Simulation summary

DFT (PBEsol) gives Sr2AuCu in P21/m an average DOS within approximately ±0.4 eV of the Fermi level of 0.518 states/eV per atom.